Ag2 Cd1 Se4 Si1 (#121) | strained cells' levels (r²SCAN, without spin-orbit coupling) | valence-band deformation potential 2.2 eV
ScMg3Au2 (Pmc21) | Ziman's formula (on r²SCAN's electron-phonon coupling, with PBEsol's spin-orbit correction) | phonon-limited TCR at room temperature (r2SCAN, including any SOC correction) 0.353 % per K
Be1 Hg3 Te4 (#215) | a fit to the RPA's screening (on r²SCAN's bands) | inverse screening radius 1.14 Å⁻¹
Bi4Se3S3 (Pmc21) | r²SCAN+rVV10 | V/N 26.6 Å³ per atom